Simulation summary

gaseous PdI⁺, triplet, cation of: palladium monoiodide by ωB97M-V//ωB97X-D3(BJ) (remark: the singlet is spin-contaminated, so the true gap is probably about twice this; a ground state's spin is unsure) → electronic energy of the singlet relative to the triplet 0.07 eV
gaseous Zr(MeCp)⁻, triplet, anion of: (methylcyclopentadienyl)zirconium by B2GP-PLYP-D3(BJ)//ωB97X-D3(BJ) (remark: the singlet is spin-contaminated, so the true gap is probably about twice this) → electronic energy of the singlet relative to the triplet 0.34 eV
gaseous NbF2Cl2⁻, triplet, anion of: dichlorodifluoroniobium by PBE0-D3(BJ)//ωB97X-D3(BJ) (remark: the singlet is spin-contaminated, so the true gap may differ much; a ground state's spin is unsure) → electronic energy of the singlet relative to the triplet 0.16 eV
gaseous RhH, name: rhodium monohydride by ωB97M-V//ωB97X-D3(BJ) (remark: the singlet is spin-contaminated, so the true gap may differ much) → electronic energy of the singlet relative to the triplet 0.16 eV
gaseous TiCl⁻, triplet, anion of: titanium monochloride by PBE0-D3(BJ)//ωB97X-D3(BJ) (remark: the singlet is spin-contaminated, so the true gap is probably about twice this) → electronic energy of the singlet relative to the triplet 0.47 eV
gaseous IrH2⁺, triplet, cation of: iridium dihydride by r²SCAN-D4//ωB97X-D3(BJ) (remark: the singlet is spin-contaminated, so the true gap is probably about twice this) → electronic energy of the singlet relative to the triplet 0.29 eV
gaseous Rh(CNMe)⁺, triplet, cation of: (methyl isocyanide)rhodium by ωB97M-V//ωB97X-D3(BJ) (remark: the singlet is spin-contaminated, so the true gap is probably about twice this) → electronic energy of the singlet relative to the triplet 0.22 eV
gaseous TaEt, name: ethyltantalum by ωB97M-V//ωB97X-D3(BJ) (remark: the singlet is spin-contaminated, so the true gap is probably about twice this) → electronic energy of the singlet relative to the triplet 0.32 eV
gaseous ZrCpMe, name: (cyclopentadienyl)(methyl)zirconium by ωB97M-V//ωB97X-D3(BJ) (remark: the singlet is spin-contaminated, so the true gap is probably about twice this) → electronic energy of the singlet relative to the triplet 0.10 eV
gaseous WOBr⁻, triplet, anion of: bromooxotungsten by r²SCAN-D4//ωB97X-D3(BJ) (remark: the singlet is spin-contaminated, so the true gap is probably about twice this; a ground state's spin is unsure) → electronic energy of the singlet relative to the triplet -0.06 eV
gaseous P(SiH3), name: (silyl)phosphorus by PBE0-D3(BJ)//ωB97X-D3(BJ) (remark: the singlet is spin-contaminated, so the true gap is probably about twice this) → electronic energy of the singlet relative to the triplet 0.32 eV
gaseous ReOCl, name: chlorooxorhenium by r²SCAN-D4//ωB97X-D3(BJ) (remark: the singlet is spin-contaminated, so the true gap is probably about twice this) → electronic energy of the singlet relative to the triplet 0.25 eV
gaseous NbMe2⁺, triplet, cation of: dimethylniobium by B2GP-PLYP-D3(BJ)//ωB97X-D3(BJ) (remark: the singlet is spin-contaminated, so the true gap is probably about twice this) → electronic energy of the singlet relative to the triplet 0.28 eV
gaseous AgF2⁺, triplet, cation of: silver difluoride by r²SCAN-D4//ωB97X-D3(BJ) (remark: the singlet is spin-contaminated, so the true gap is probably about twice this; a ground state's spin is unsure) → electronic energy of the singlet relative to the triplet 0.05 eV
gaseous Zr(MeCp)Me, name: methyl(methylcyclopentadienyl)zirconium by PBE0-D3(BJ)//ωB97X-D3(BJ) (remark: the singlet is spin-contaminated, so the true gap is probably about twice this) → electronic energy of the singlet relative to the triplet 0.14 eV
gaseous Ru(N2), name: (dinitrogen)ruthenium by r²SCAN-D4//ωB97X-D3(BJ) (remark: the singlet is spin-contaminated, so the true gap is probably about twice this) → electronic energy of the singlet relative to the triplet 0.38 eV
gaseous TiF(OH), name: fluoro(hydroxo)titanium by r²SCAN-D4//ωB97X-D3(BJ) (remark: the singlet is spin-contaminated, so the true gap is probably about twice this) → electronic energy of the singlet relative to the triplet 0.60 eV
gaseous TiF(NMe2), name: (dimethylamido)fluorotitanium by r²SCAN-D4//ωB97X-D3(BJ) (remark: the singlet is spin-contaminated, so the true gap is probably about twice this) → electronic energy of the singlet relative to the triplet 0.39 eV
gaseous MoSCl2, name: dichlorosulfidomolybdenum by PBE0-D3(BJ)//ωB97X-D3(BJ) (remark: the singlet is spin-contaminated, so the true gap is probably about twice this) → electronic energy of the singlet relative to the triplet 0.31 eV
gaseous MoCp2H⁺, triplet, cation of: bis(cyclopentadienyl)hydridomolybdenum by r²SCAN-D4//ωB97X-D3(BJ) (remark: the singlet is spin-contaminated, so the true gap is probably about twice this) → electronic energy of the singlet relative to the triplet 0.27 eV
gaseous Mo(O)Et⁻, triplet, anion of: ethyloxomolybdenum by B2GP-PLYP-D3(BJ)//ωB97X-D3(BJ) (remark: the singlet is spin-contaminated, so the true gap is probably about twice this; a ground state's spin is unsure; spin-contaminated) → electronic energy of the singlet relative to the triplet 0.25 eV
gaseous NiCp⁺, triplet, cation of: (cyclopentadienyl)nickel by r²SCAN-D4//ωB97X-D3(BJ) (remark: the singlet is spin-contaminated, so the true gap is probably about twice this) → electronic energy of the singlet relative to the triplet 0.31 eV
gaseous Rh(NH3)⁻, triplet, anion of: amminerhodium by ωB97M-V//ωB97X-D3(BJ) (remark: the singlet is spin-contaminated, so the true gap is probably about twice this; more diffuse functions might bind the anion more; the ion is at best metastable) → electronic energy of the singlet relative to the triplet 0.29 eV
gaseous MoCl3(OMe), name: trichloro(methoxo)molybdenum by PBE0-D3(BJ)//ωB97X-D3(BJ) (remark: the singlet is spin-contaminated, so the true gap is probably about twice this) → electronic energy of the singlet relative to the triplet 0.35 eV